First-principles data

barium lead titanium oxide (Ba$_2$Pb$_2$Ti$_3$O$_{10}$) [C2], (001) slab by r2SCAN+rVV10 -> surface energy γ 0.5 J/m²
barium zinc bismuth antimonide (BaZnBiSb) [I4/mmm], (100) slab by r2SCAN+rVV10 -> surface energy γ 0.7 J/m²
intermetallic YScPd$_2$ [Fm$\bar{3}$m], (331) slab by r2SCAN+rVV10 -> surface energy γ 1.5 J/m²
tantalum nitride (Ta$_4$N$_5$) [I4/m], (100) slab by r2SCAN+rVV10 -> surface energy γ 2.2 J/m²
NaCl-type lutetium monoselenide, (100) slab by DFT-PBE -> surface energy γ 0.3 J/m²
SmMg2Si2 [P4/mmm], (001) surface by DFT-r2SCAN -> surface energy γ 1.1 J/m²
magnesium gallium chloride (MgGaCl$_3$) [R$\bar{3}$], (01$\bar{1}$5) slab by r2SCAN+rVV10 -> surface energy γ 0.2 J/m²
AsB$_4$P$_3$ [P$\bar{4}$3m], (110) slab by DFT-r2SCAN -> surface energy γ 1.9 J/m²
intermetallic RhIn$_3$ [P4$_2$/mnm], (100) slab by DFT-r2SCAN -> surface energy γ 1.0 J/m²
intermetallic Zr$_3$Ni$_2$ [Cmmm], (010) slab, spin-restricted by DFT-r2SCAN -> surface energy γ 1.7 J/m²
rubidium cadmium oxide (Rb$_2$Cd$_2$O$_3$) [P2$_1$/c], (10$\bar{1}$) slab by r2SCAN+rVV10 -> surface energy γ 0.6 J/m²
BaSn2 [P-3m1], (0001) surface by DFT-PBE -> surface energy γ 0.6 J/m²
scandium thiophosphate [P$\bar{1}$], (01$\bar{1}$) slab by r2SCAN+rVV10 -> surface energy γ 0.2 J/m²
intermetallic Li$_2$PdPb [F$\bar{4}$3m], (210) slab by DFT-r2SCAN -> surface energy γ 0.9 J/m²
potassium cobalt sulfide (KCoS$_2$) [P$\bar{3}$m1], (01$\bar{1}$1) slab, spin-restricted by r2SCAN+rVV10 -> surface energy γ 0.6 J/m²
potassium ytterbium silicide (K$_2$Yb$_5$Si$_{12}$) [P$\bar{4}$m2], (001) slab by r2SCAN+rVV10 -> surface energy γ 0.2 J/m²
mercuric telluride [F$\bar{4}$3m], (211) slab by DFT-PBE -> surface energy γ 0.2 J/m²
yttrium hexaboride [Pm$\bar{3}$m], (100) slab by DFT-PBE (remark: perhaps lowered by a distortion) -> surface energy γ 1.9 J/m²
Ge$_2$S$_2$SeTe [P1], (001) slab, another termination by r2SCAN+rVV10 -> surface energy γ 0.5 J/m²
intermetallic LaPt$_2$Sn$_2$ [P4/nmm], (100) slab by DFT-r2SCAN -> surface energy γ 1.0 J/m²
Cl$_2$F$_6$Na$_3$Ta [P2$_1$], (001) slab, another termination by r2SCAN+rVV10 -> surface energy γ 0.1 J/m²
intermetallic BaSc$_2$Ga$_2$ [I4/mmm], (112) slab by DFT-PBE -> surface energy γ 0.8 J/m²
Mg2Cu [Fddd], (011) surface by DFT-r2SCAN -> surface energy γ 1.0 J/m²
lithium thallium chloride (LiTlCl$_4$) [P2$_1$/c], (010) slab by r2SCAN+rVV10 -> surface energy γ 0.2 J/m²
BaO$_7$Te$_2$ [I4/mmm], (001) slab by r2SCAN+rVV10 -> surface energy γ 0.1 J/m²
tribarium tungstate [Fm$\bar{3}$m], (100) slab by DFT-r2SCAN (remark: perhaps lowered by a distortion) -> surface energy γ 0.5 J/m²
lanthanum silicide (La$_2$Si) [I4/mcm], (101) slab by DFT-PBE -> surface energy γ 0.7 J/m²
terbium rhodium silicide TbRh2Si2 [I4/mmm, tetragonal], (001)-oriented surface by DFT-r2SCAN -> surface energy γ 1.7 J/m²
intermetallic Y$_2$MgOs [Fm$\bar{3}$m], (100) slab by r2SCAN+rVV10 -> surface energy γ 1.2 J/m²
intermetallic PtTl$_2$ [I4/mcm], (110) slab by DFT-PBE -> surface energy γ 0.3 J/m²
chalcopyrite magnesium silicon phosphide [I$\bar{4}$2d], (101) slab by r2SCAN+rVV10 -> surface energy γ 1.2 J/m²
intermetallic YAuSn [P6$_3$mc], (10$\bar{1}$2) slab by r2SCAN+rVV10 -> surface energy γ 1.3 J/m²